Simulation summary

At the PET-MAD-S 1.6+D3(BJ) (machine-learned potential) level, the 4H-Ge (10-10) surface (10.4 Å thick hydrogen-passivated film) shows an excess energy per unit surface area vs. the bulk and free H2 molecules of 0.488 J/m^2. At the RPBE level, the cubic Si (110) surface in Ia-3 (9.4 Å thick hydrogen-passivated film) (remark: doubtful: it includes the strain energy of another functional's geometry) shows an excess energy per unit surface area vs. the bulk and free H2 molecules of 0.141 J/m^2. According to r2SCAN+D3(BJ), the (110) surface of 3C-SiC in F-43m (4.6 Å film, hydrogen-capped) (remark: doubtful: it includes the strain energy of another functional's geometry) has an excess energy per unit surface area vs. the bulk and free H2 molecules of 0.118 J/m^2. According to PBE, the zinc blende Si0.5Ge0.5 (110) surface in F-43m (7.8 Å thick hydrogen-passivated film) has an excess energy per unit surface area vs. the bulk and free H2 molecules of 0.233 J/m^2.